First-principles data

Rh(CH2CHCH2)(CO)2* → Rh(CO)2* + CH2CHCH2* on NH-precovered Rh(211) (7.5 NH/nm²), periodic surface cell of 1.07 square nanometres by rev-vdW-DF2 (remark: the layer rearranges into a higher form than its reference, and a lower one may exist) → TS Rh···C distance (bond cleavage) 2.53 Å, magnitude of the TS imaginary frequency with the slab atoms held fixed 102 cm-1, q_ads(TS), net Bader charge -0.50 e, zero-point energy correction to the forward activation energy -0.01 eV